r²SCAN gives a (10-13)-oriented SrY2Se3 surface [P-3m1] a surface energy γ of 0.65 J m-2.
r²SCAN+rVV10 predicts that a (001)-oriented Sc5Te surface [P4/mmm] has a surface energy γ of 0.71 J m-2.
r²SCAN+rVV10 predicts that a (001)-oriented MgHg2Cd2Se5 surface [I-4m2] has a surface energy γ of 0.25 J m-2.
r²SCAN gives a (10-1)-oriented Ba24Zr5WO36 surface [P-3] (remark: perhaps lowered by a distortion) a surface energy γ of 0.71 J m-2.
r²SCAN gives a (201)-oriented NaCuTe2 surface [P4/nmm] a surface energy γ of 0.26 J m-2.
r²SCAN+rVV10 predicts that the (321) surface of ZnAs2 [I4122] (remark: may be polar) has a surface energy γ of 0.79 J m-2.
r²SCAN predicts that a (01-11)-oriented SrGaGeH surface [P3m1] (remark: may be polar) has a surface energy γ of 0.97 J m-2.
r²SCAN gives a (010)-oriented Zn2BeO3 surface [Cc] a surface energy γ of 1.19 J m-2.